Computed values

Task: estimate the HSE06 result for ordered Hf0.5Zr0.5O2 (P2_12_12, no. 18).
Answer: theoretical E_gap 6.1 eV

Task: estimate the r²SCAN result for a single phosphorus impurity atom in Ti3SiC2 MAX phase.
Answer: ΔH_sol(P on C site) 0.23 eV, solution energy of P on the C site at saturation 1.86 eV and P_C defect relaxation volume ΔV_rel 9.5 Å3

Q: What does r²SCAN give for the Zr5Ge3C(10-10) surface (P6_3/mcm, no. 193)?
A: The E_vac − E_F is 4.3 eV.

Task: estimate the HSE06 result for bismuth scandium niobium oxide (Bi15ScNb16O64) (P1, no. 1).
Answer: theoretical E_gap 3.8 eV

Task: estimate the r²SCAN+rVV10 result for calcium magnesium arsenide (CaMg2As2) (P-3m1, no. 164).
Answer: ionisation energy of a hydrogen-like donor 50.6 meV, hydrogenic donor radius 9.6 Å and total (electronic + ionic) dielectric constant ε_0 for screening of a point charge 13.7

Q: What does r²SCAN, against HSE06's band edges give for an aluminum interstitial defect (Al(i)) in ordered ZnSe0.75S0.25 (R3m, no. 160)?
A: The E_C − E_D is 0.52 eV, the acceptor level above the VBM is 2.40 eV and the depth ΔE of the deepest defect level from the closer of E_c and E_v is 1.01 eV.

Task: estimate the r²SCAN result for Er4PSe3 (Cmmm, no. 65).
Answer: formation enthalpy -2.0 eV atom⁻¹

Q: What does derived from HSE06, and from the study of self-trapping (r²SCAN, with the carrier's self-interaction removed), with any spin-orbit correction give for MgNa2GeO4 (Pc, no. 7)?
A: The theoretical E_g (incl. any SOC shift) − STH level depth is 3.17 eV.

Task: estimate the r²SCAN result for the (130) surface of niobium carbide (Nb3C) (Pmmn, no. 59).
Answer: surface energy γ 2.6 J/m^2

Q: What does r²SCAN give for lanthanum boride (LaB12) (Fm-3m, no. 225)?
A: The elongation of the crystal's equilibrium form is 1, the flatness of the Wulff construction is 1, the weighted surface energy of the Wulff shape is 2.33 J/m^2, the energy of formation for a particle 5 nanometres in size is -0.037 eV atom⁻¹, the Wulff crystal sphericity is 0.98 and the relative area of the {100} form in the equilibrium morphology is 0.0 %.

Task: estimate the r²SCAN+rVV10 result for zinc beryllium oxide (Zn3BeO4) (I-42m, no. 121).
Answer: formation enthalpy -2.0 eV atom⁻¹

Q: What does r²SCAN give for Yb (Fm-3m, no. 225) (nonmagnetic calculation)?
A: The formation enthalpy is 0.0 eV atom⁻¹.